First-principles data

Task: estimate the PET-OMAD-S (machine-learned potential) result for Cd6SSe2Te3 in Cm, no. 8 (-1.5% biaxial strain in the (001) plane).
Answer: volume 30 Å³ per atom

Q: What does LDA give for Cd2ZnS2Se in Imm2, no. 44 (-2.4% biaxial strain in the (010) plane)?
A: The volume is 23 Å³ per atom.